Q: What does RPBE+D3 give for CdZnSn2O6 (R3)?
A: The energy of formation is -1.5 eV/atom.

Task: estimate the PBE+D3(BJ) result for rock-salt rubidium chloride.
Answer: bulk modulus 17 GPa
Experiment gives it a bulk modulus of 16.21 GPa (rock salt, single crystal, 295 K, adiabatic, ultrasonic pulse).